Calculated properties

Calculations on the (0001) BaPb3 surface (R-3m, no. 166) (5.7-Å-thick slab) with r2SCAN yield a specific surface energy of 0.34 J/m².

With optB88-vdW, we obtain for the (100) surface of ScHfIr2 (I4/mmm) (8.8 Å film) (remark: doubtful: it includes the strain energy of another functional's geometry) a specific surface energy of 2.00 J/m².

With HSE06, we obtain for the (10-10) Ti6PtGe2 surface (P-62m, no. 189) (6.2-Å-thick slab) (remark: doubtful: it includes the strain energy of another functional's geometry) a specific surface energy of 2.28 J/m².

Calculations on the (11-20) ZrMo2SiC4 surface (P3m1, no. 156) (5.1-Å-thick slab) with AM05 (remark: doubtful: it includes the strain energy of another functional's geometry) yield a specific surface energy of 2.14 J/m².

With PET-OMAD-S (machine-learned potential), we obtain for the (100) Pt6Ag5 surface (C2/m, no. 12) (7.4-Å-thick slab) a specific surface energy of 1.75 J/m².

With BEEF-vdW, we obtain for the (100) Co2Pt2Ni3 surface (C2/m, no. 12) (8.0-Å-thick slab) (remark: doubtful: it includes the strain energy of another functional's geometry) a specific surface energy of 2.26 J/m².

With PBEsol, we obtain for the (110) HfTiNbPd surface (P4mm, no. 99) (9.2-Å-thick slab) a specific surface energy of 2.12 J/m².

With PBEsol, we obtain for the (100) ordered Cd0.2Zn0.8O surface (I-4, no. 82) (7.3-Å-thick slab) a specific surface energy of 1.41 J/m².

Calculations on the (001) Ti2Ge surface (I4/mmm, no. 139) (21.4-Å-thick slab) with PBEsol yield a specific surface energy of 1.80 J/m².

With PBEsol, we obtain for the (010) ordered Mg0.5Cd0.5Te surface (C2/m, no. 12) (6.3-Å-thick slab) a specific surface energy of 0.58 J/m².

With LDA+SOC, we obtain for the (110) surface of HfFe2Ge (Fm-3m) (4.2 Å film) (remark: doubtful: it includes the strain energy of another functional's geometry) a specific surface energy of 2.23 J/m².

Calculations on the (11-20) ordered YTe0.5S0.5 surface (P63/mmc, no. 194) (8.0-Å-thick slab) with PBEsol yield a specific surface energy of 1.07 J/m².

Calculations on the (001) surface of rock-salt InSe (Fm-3m) (11.6 Å film) with HSE06 (remark: doubtful: it includes the strain energy of another functional's geometry) yield a specific surface energy of 0.19 J/m².

Calculations on the (010) FeIrB surface (Fdd2, no. 43) (9.7-Å-thick slab) with HSE06 (remark: doubtful: it includes the strain energy of another functional's geometry) yield a specific surface energy of 1.91 J/m².

Calculations on the (110) RbCdGeAs2 surface (P-1, no. 2) (12.5-Å-thick slab) with r2SCAN+SOC (remark: doubtful: it includes the strain energy of another functional's geometry) yield a specific surface energy of 0.31 J/m².

With PBEsol, we obtain for the (010) Y3Ni2Si2 surface (Immm, no. 71) (8.1-Å-thick slab) a specific surface energy of 1.58 J/m².

Calculations on the (101) Zr4RuRh surface (P4/mmm, no. 123) (15.6-Å-thick slab) with r2SCAN yield a specific surface energy of 2.04 J/m².

Calculations on the (100) Au3Cu surface (I4/mmm, no. 139) (4.0-Å-thick slab) with HSE06 (remark: doubtful: it includes the strain energy of another functional's geometry) yield a specific surface energy of 1.10 J/m².

With r2SCAN+rVV10, we obtain for the (100) BaIrNiSi2 surface (I-4m2, no. 119) (8.0-Å-thick slab) a specific surface energy of 1.33 J/m².

Calculations on the (110) ScV4Ru5 surface (P4/mmm, no. 123) (4.2-Å-thick slab) with PBEsol yield a specific surface energy of 2.41 J/m².

With r2SCAN, we obtain for the (010) La2Mn2CGe2 surface (C2/m, no. 12) (4.1-Å-thick slab) (remark: doubtful) a specific surface energy of 1.13 J/m².

Calculations on the (100) CdSnO2 surface (P21/m, no. 11) (11.9-Å-thick slab) with r2SCAN+D3(BJ)-ATM (remark: doubtful: it includes the strain energy of another functional's geometry) yield a specific surface energy of 0.72 J/m².

Calculations on the (010) InSeO3F surface (P21/m, no. 11) (10.2-Å-thick slab) with TM (remark: doubtful: it includes the strain energy of another functional's geometry) yield a specific surface energy of 0.43 J/m².

With SevenNet-l3i5+D3(BJ) (machine-learned potential), we obtain for the (100) BaMgAsF surface (P4/nmm, no. 129) (13.1-Å-thick slab) a specific surface energy of 0.84 J/m².

Calculations on the (10-10) Sc2BiSe surface (R-3m, no. 166) (4.6-Å-thick slab) with PBEsol yield a specific surface energy of 0.79 J/m².

Calculations on the (100) surface of TiTa2Si2 (P4/mbm) (9.9 Å film) with PET-OMat-S (machine-learned potential) yield a specific surface energy of 2.61 J/m².

Calculations on the (110) surface of MnFe2F8 (I-42m) (10.0 Å film) with PBEsol (remark: not the ground state) yield a specific surface energy of 0.31 J/m².

Calculations on the (11-20) VMoC surface (P3m1, no. 156) (7.4-Å-thick slab) with BEEF-vdW (remark: doubtful: it includes the strain energy of another functional's geometry) yield a specific surface energy of 3.36 J/m².

Calculations on the (110) ordered Nb2W0.5Mo2.5 surface (P4/mmm, no. 123) (9.0-Å-thick slab) with r2SCAN yield a specific surface energy of 2.80 J/m².

With PET-OMAD-S (machine-learned potential), we obtain for the (101) ordered TiIn0.8Al0.2 surface (P4/mmm, no. 123) (8.7-Å-thick slab) a specific surface energy of 1.66 J/m².

With HSE12s, we obtain for the (110) Pt3Ag7 surface (Pmm2, no. 25) (4.6-Å-thick slab) (remark: doubtful: it includes the strain energy of another functional's geometry) a specific surface energy of 0.99 J/m².

With r2SCAN, we obtain for the (001) Pt5PdCu6 surface (P2/m, no. 10) (6.5-Å-thick slab) a specific surface energy of 1.60 J/m².